Computed values

r2SCAN+rVV10 run on ordered Ga0.5Al0.5Sb (114) [P-4m2] finished: surface energy = 0.73 J/m2
r2SCAN meta-GGA run on Ir2Ru3V (11-20) [P-62m] finished: surface energy = 2.97 J/m2
r2SCAN meta-GGA run on Al3Ga5GeO14 (001) [C2/m] finished: surface energy = 1.46 J/m2
r2SCAN+rVV10 run on In4Te3Se [P2/c], (10-1) surface finished: surface energy = 0.33 J/m2
r2SCAN meta-GGA run on NbBiO4 (110) [P2/c] finished: surface energy = 0.56 J/m2
r2SCAN meta-GGA run on IrInMg2TeO8 (100) [C2] finished: surface energy = 0.75 J/m2
r2SCAN meta-GGA run on Zr2Si3 (101) [Pmma] finished: surface energy = 1.67 J/m2
r2SCAN meta-GGA run on ilmenite-type PbCaO3 (2-1-16) [R-3] finished: surface energy = 1.06 J/m2
r2SCAN+rVV10 run on Sb2SeBr4 [P1], (102) surface finished: surface energy = 0.18 J/m2
r2SCAN+rVV10 run on PdBa2H4 (20-1) [P2_1/m] finished: surface energy = 0.54 J/m2
r2SCAN+rVV10 run on TaInS2 (0001) [P-6m2] (remark: perhaps lowered by a distortion) finished: surface energy = 0.48 J/m2
r2SCAN+rVV10 run on Bi16MoLaBa38O16 (110) [I4/mmm] finished: surface energy = 0.57 J/m2